crystal; space group; theory; result
CuNaBr₄; P2₁/c; r2SCAN+rVV10; "effective mass of electrons in the layer plane 1.4 m0; m*_DOS (electrons) 1.1 m0; effective density of states in the conduction band at room temperature 2.7e+19 cm^-3; energy separation to the next conduction band 0.50 eV; mh 2.4 m0; hole effective mass parallel to the layers 4.4 m0"
SnAuBaGe₂; I4mm; DFT (r2SCAN); "unscreened intraband plasma energy 4.84 eV; minimum unscreened ħω_p over polarizations 2.65 eV; first (lowest) plasmon energy 11.49 eV; plasmonic figure of merit −ε′/ε″ at 633 nm 0.23; opaque-surface solar absorptance α_sol 40 %; light transmittance τv of a 10 nm layer 27 %"
MnAg₂SbS₄; Pmn2₁; DFT (r2SCAN); density of states at the Fermi energy 0.069 per eV per atom
Bi₃Sn₂Ba; Pmmn; r2SCAN+rVV10; "per-atom electron population of the occupied Ba(5p) states 6.0; normalized first moment of the occupied Ba 5p projected density of states about EF -13.89 eV; per-atom electron population of the occupied Sn(5s) states 1.7; normalized first moment of the occupied Sn 5s projected density of states about EF -6.67 eV; per-atom electron population of the occupied Sn(5p) states 2.5; normalized first moment of the occupied Sn 5p projected density of states about EF -2.57 eV"